DFT results

BaSrMg2 (P4/mmm)
functional: DFT-r2SCAN
shortest Sr–Mg bond length: 3.62 Å
shortest Ba–Mg bond length: 3.80 Å

Fe2RbBr8 (C2/m)
functional: r²SCAN+U+rVV10
shortest Fe–Br bond length: 2.32 Å
shortest Rb–Br bond length: 3.49 Å

Pt3BaGe2 (C2/m)
functional: DFT-r2SCAN
shortest Pt–Ge bond length: 2.45 Å
shortest Ba–Ge bond length: 3.22 Å

Y2IrGa3 (P63/mmc)
functional: DFT-r2SCAN
shortest Ir–Ga bond length: 2.66 Å
shortest Y–Ga bond length: 3.03 Å

Rh5FeZr6 (Cmmm)
functional: DFT-r2SCAN
shortest Zr–Fe bond length: 2.80 Å
shortest Zr–Rh bond length: 2.81 Å

Co2ErB2 (I4/mmm)
functional: DFT-r2SCAN
shortest Co–B bond length: 1.98 Å
shortest Er–B bond length: 2.84 Å

BiCuW2O8 (P-1)
functional: DFT-r2SCAN
shortest W–O bond length: 1.77 Å
shortest Cu–O bond length: 1.84 Å
shortest Bi–O bond length: 2.35 Å

Np3PbCs3S8 (R-3m)
functional: r²SCAN+rVV10
shortest Np–S bond length: 2.73 Å
shortest Pb–S bond length: 2.94 Å
shortest Cs–S bond length: 3.48 Å

CaPdGa3 (I4mm)
functional: DFT-r2SCAN
shortest Pd–Ga bond length: 2.47 Å
shortest Ca–Ga bond length: 3.19 Å

InIrRh2B (P4/mmm)
functional: DFT-r2SCAN
shortest Ir–B bond length: 2.06 Å
shortest Rh–B bond length: 2.06 Å
shortest Rh–In bond length: 2.91 Å

CaLaZnSi3 (Fmmm)
functional: DFT-r2SCAN
shortest Zn–Si bond length: 2.35 Å
shortest La–Si bond length: 3.20 Å
shortest Ca–Zn bond length: 3.22 Å

BaNiScTe3 (C2/m)
functional: r²SCAN+rVV10
shortest Ni–Te bond length: 2.54 Å
shortest Sc–Te bond length: 2.87 Å
shortest Ba–Te bond length: 3.45 Å

Hf2Au2In (P42/mnm)
functional: DFT-r2SCAN
nearest-neighbour Au–Au distance: 2.76 Å
shortest Hf–Au bond length: 2.77 Å
shortest Au–In bond length: 2.98 Å

AgGdSeS (P21)
functional: DFT-r2SCAN
shortest Ag–S bond length: 2.64 Å
shortest Ag–Se bond length: 2.69 Å
shortest Gd–S bond length: 2.77 Å

HfRhIn (P-62m)
functional: DFT-r2SCAN
shortest Rh–In bond length: 2.68 Å
shortest Hf–Rh bond length: 2.87 Å

TiNiSi-type CoMnSi
functional: DFT-r2SCAN
shortest Co–Si bond length: 2.24 Å
shortest Mn–Si bond length: 2.54 Å

PaMnSbO6 (P-31c)
functional: r²SCAN+U
shortest Sb–O bond length: 2.00 Å
shortest Pa–O bond length: 2.20 Å
shortest Mn–O bond length: 2.26 Å

PaCl4F (I4/m)
functional: r²SCAN+rVV10
shortest Pa–F bond length: 2.26 Å
shortest Pa–Cl bond length: 2.50 Å

ScCuBi2Se5 (Cmc21)
functional: r²SCAN+rVV10
shortest Cu–Se bond length: 2.39 Å
shortest Sc–Se bond length: 2.67 Å
shortest Bi–Se bond length: 2.74 Å

silver(I) chromate (I-42m)
functional: DFT-r2SCAN
shortest Cr–O bond length: 1.66 Å
shortest Ag–O bond length: 2.28 Å

RuSrRa2O6 (Fm-3m)
functional: DFT-r2SCAN
shortest Ru–O bond length: 1.92 Å
shortest Sr–O bond length: 2.40 Å
shortest Ra–O bond length: 3.06 Å

AgSbF6 (R-3)
functional: DFT-r2SCAN
shortest Sb–F bond length: 1.90 Å
shortest Ag–F bond length: 2.45 Å

CrCu4Te4 (I-42m)
functional: DFT-r2SCAN
shortest Cu–Te bond length: 2.54 Å
shortest Cr–Te bond length: 2.67 Å

PtPdCo (Cmcm)
functional: DFT-r2SCAN
nearest-neighbour Co–Co distance: 2.37 Å
shortest Co–Pd bond length: 2.51 Å
shortest Co–Pt bond length: 2.63 Å

TiCr3Li3O8 (R-3m)
functional: r²SCAN+U
shortest Ti–O bond length: 1.95 Å
shortest Cr–O bond length: 2.00 Å
shortest Li–O bond length: 2.15 Å

In3PtPd12 (P4/mmm)
functional: DFT-r2SCAN
nearest-neighbour Pd–Pd distance: 2.78 Å
shortest Pd–Pt bond length: 2.78 Å
shortest Pd–In bond length: 2.81 Å

Al5Ga2Mg4 (P2/m)
functional: DFT-r2SCAN
nearest-neighbour Ga–Ga distance: 2.66 Å
shortest Ga–Al bond length: 2.71 Å
nearest-neighbour Al–Al distance: 2.74 Å
shortest Mg–Ga bond length: 2.89 Å

NaSrIrH6 (F-43m)
functional: DFT-r2SCAN
shortest Ir–H bond length: 1.67 Å
shortest Na–H bond length: 2.64 Å
shortest Sr–H bond length: 2.64 Å

Rh2RuZr3 (P4/mmm)
functional: DFT-r2SCAN
shortest Zr–Ru bond length: 2.83 Å
shortest Zr–Rh bond length: 2.84 Å

Cr2ScBiO6 (R3)
functional: r²SCAN+U
shortest Cr–O bond length: 1.96 Å
shortest Sc–O bond length: 2.13 Å
shortest Bi–O bond length: 2.31 Å

Al8ScLa7O24 (Pm-3m)
functional: DFT-r2SCAN
shortest Al–O bond length: 1.87 Å
shortest Sc–O bond length: 2.62 Å
shortest La–O bond length: 2.65 Å

CrYSb3 (Pbcm)
functional: DFT-r2SCAN
shortest Cr–Sb bond length: 2.73 Å
nearest-neighbour Sb–Sb distance: 3.04 Å
shortest Y–Sb bond length: 3.22 Å